r²SCAN+rVV10 gives a bilayer of ZrSSe (Se-Zr-S from the bottom) on HfSe2 with its upper layer shifted 1/6 of the cell's long diagonal from AbC CaB stacking (sites lettered from the bottom, anions in capitals, strained to a common lattice, AbC AbC is at 1/3) (remark: not checked against measurements) a ΔE_stack vs. AbC AbC of 53.43 meV per unit cell, an interlayer spacing d (between the facing atomic planes) of 3.468 Å and a Δφ (electrostatic potential in vacuum, above minus below) of 43.8 mV. HSE06-D3(BJ) on r²SCAN+rVV10 geometries predicts that PtSSe (S-Pt-Se upward) on SnS2, AbC CaB stacked heterobilayer (stacking sequence read from the bottom up, capital letters denote anions, lattice-matched by strain) (remark: not checked against measurements; sensitive to the layer spacing, which this method didn't relax) has a ΔE_stack vs. AbC AbC of 149.78 meV per unit cell. rev-vdW-DF2 gives a bilayer of ZrSSe (Se-Zr-S from the bottom) on PtSe2 in AbC CaB stacking (sites lettered from the bottom, anions in capitals, strained to a common lattice) (remark: not checked against measurements; sensitive to the choice of valence shells) a ΔE_stack vs. AbC AbC of 105.78 meV per unit cell and an interlayer spacing d (between the facing atomic planes) of 3.638 Å. HSE06-D3(BJ) on r²SCAN+rVV10 geometries predicts that a bilayer of BiTeI (Te-Bi-I from the bottom) in AbC CaB stacking (sites lettered from the bottom, anions in capitals) (remark: not checked against measurements; sensitive to the layer spacing, which this method didn't relax) has a ΔE_stack vs. AbC AbC of 155.63 meV per unit cell.